Simulation summary

We ran PBEsol ΔSCF on r2SCAN+rVV10 geometries on a surface Zn atom (bonded to 3 O, and to N of the adsorbate; 0.1 Å below the adsorbate-free surface's top heavy atom; one of 2 alike) beside the adsorbed product of the step Sn(NMe2)4 → Sn(NMe2)3* + NMe2* on bare wurtzite ZnO(10-10) (coverage 0.75 per nm²) (remark: its lab check passed, but had no case like this; the product may have lower forms) and found that its core-level Zn 2p3/2 binding-energy shift (relative to the substrate's own line) is 0.51 eV.

We ran HSE06 ΔSCF on r2SCAN+rVV10 geometries on a Zn atom (bonded to 3 O of the surface) of the adsorbed product of the step O-H* + O-ZnEt* → (O)2Zn* + C2H6 (earlier: ZnEt2 binds at O-H and loses Et as C2H6) on OH-terminated amorphous InGaZnO4 (6.9 OH nm⁻²) (adsorption density 0.86 nm⁻²) (remark: its lab check passed, but had no case like this; one small patch, and a learned potential made the glass; the surface is metastable, as it has a lower form; the product may have lower forms) and found that its core-level Zn 2p3/2 binding-energy shift (relative to the substrate's own line) is 1.48 eV.

We ran HSE06 ΔSCF on r2SCAN+rVV10 geometries on a Zn atom (in C2H5Zn; bonded to C, and to 2 O of the surface) of the adsorbed product of the step O-H* + ZnEt2 → O-ZnEt* + C2H6 on Ge(100)-(2×1), with one OH and one H on each dimer, and every OH on the same side of the row (coverage 0.78 per nm²) (remark: not checked against measurements; the product may have lower forms) and found that its core-level Zn 2p3/2 binding-energy shift (relative to Zn bonded to 2 C in gaseous ZnEt2) is -1.75 eV.